Hf2Zr2TaNbN6 (Amm2, orthorhombic)
functional: vdW-DF
electronic density of states near the Fermi level (within about 0.4 eV): 0.331 states/eV per atom

AuAg12In3 (Pmmm)
functional: PBEsol
electronic density of states near the Fermi level (within about 0.4 eV): 0.291 states/eV per atom

PbGe7 (Pmm2, orthorhombic)
functional: PBE
electronic density of states near the Fermi level (within about 0.4 eV): 0.083 states/eV per atom

Si2CGe (P3m1), B substituting for C (site 2 of 2), 25% B
functional: LDA
electronic density of states near the Fermi level (within about 0.4 eV): 0.148 states/eV per atom

Pt2GeSi (P21/m), Zn substituting for Pt (site 2 of 2), 25% Zn
functional: revTPSS
electronic density of states near the Fermi level (within about 0.4 eV): 0.280 states/eV per atom

α-Ti3AlC2, B-on-C substitution, 25% B doping
functional: PBEsol
electronic density of states near the Fermi level (within about 0.4 eV): 0.460 states/eV per atom

Fe2B (I4/mcm, tetragonal), S-on-B substitution, 1 of 8 replaced
functional: PBE
electronic density of states near the Fermi level (within about 0.4 eV): 0.865 states/eV per atom
spin polarization ratio near the Fermi energy: -13.86 %
net spin magnetic moment per cell: 26.32 μ_B
max. atomic spin moment m_s: 1.822 μ_B

Al4P3Sb (R3m, rhombohedral)
functional: optB88-vdW
electronic density of states near the Fermi level (within about 0.4 eV): 0.050 states/eV per atom